1. AlLa6Sb2 (P-62m, No. 189), (10-10)-oriented surface, d_slab = 7.3 Å: r²SCAN work function 2.6 eV
2. PtHf2Se3Te3 (Cm, No. 8), atomically thin sheet, layer number N = 1: HSE06+D3 (remark: doubtful: the cells may differ in a second way, such as a distortion that only some of them made, so their differences needn't come from the stated change) ionization energy 5.1 eV
3. Ga3Al3N5P (Cm), neutral N vacancy (site 4 of 5), 36-atom cell, from the pure elements: r²SCAN+SOC defect formation energy 4.9 eV
4. Mg3Cd2HgS6 (P3m1), Ga substituting for Hg, 1 in 4: PET-OMat-S (machine-learned potential) substitution energy -0.8 eV